Computed values

At the PBEsol level, tetragonal magnesium manganite (space group I41/a, no. 88) (remark: not the ground state; doubtful) shows a calculated widest gap near the Fermi level of 0.417 eV. According to PBEsol, monoclinic ScAlB2N4 (space group Pm, no. 6) (remark: doubtful: the cell and its end members may not have kept one structure) has an energy of mixing from AlBN2 and ScBN2 in the Pmn21 structure of 144.3 meV/atom. At the PBEsol level, hexagonal manganese antimonide (space group P63/mmc, no. 194) shows a mean Fermi velocity of 3.071 10⁵ m/s, a spin polarisation near the Fermi level of -25.64 % and a largest spin moment on one atom of 2.884 μB. Experiment gives it an ordered moment of 3.3 μB (powder, for Mn, 293 K, form factor extrapolated to H = 0, neutron diffraction). At the LDA level, tin-site arsenic in hexagonal Au2AgSn (space group P-6m2, no. 187) (1 out of 8) shows a substitution energy of 0.62 eV. At the PBE+D3(BJ) level, a neutral vacancy on the selenium sublattice (site 1 of 4) in orthorhombic ordered W0.25Mo0.75Se2 (space group Pmm2, no. 25) (supercell size: 24 atoms, reference: pure elements) shows a formation energy of 3.17 eV. At the revPBE level, TiMn2B6 (space group R-3m) shows a net magnetic moment of 0.50 μB/atom. According to PBEsol, β-InGaO3 (100) (19.1 Å slab) has an ionization energy of 6.69 eV. At the PBE level, selenium-site antimony in hexagonal MoSSe (space group P-6m2, no. 187) (1 out of 8) (remark: doubtful: it includes the strain energy of another functional's geometry) shows a substitution energy of 1.92 eV. At the PBE level, monoclinic Li4TaBiNb2O12 (space group C2, no. 5) (remark: doubtful: it includes the strain energy of another functional's geometry) shows a formation energy of -2.20 eV/atom. At the r2SCAN+rVV10 level, rhombohedral SnGeSeTe (space group R3m, no. 160) (remark: doubtful: it includes the strain energy of another functional's geometry) shows a formation energy of -0.23 eV/atom. At the LDA level, monoclinic Co3Pd4 (space group C2/m, no. 12) shows a volume of 12.6 Å³/atom. At the PBE+D3(BJ) level, Bi substituting for Si (8-fold site) in LaMg4Si3 (space group P4/mmm) (1 in 12) (remark: doubtful: it includes the strain energy of another functional's geometry) shows a substitution energy of 0.45 eV.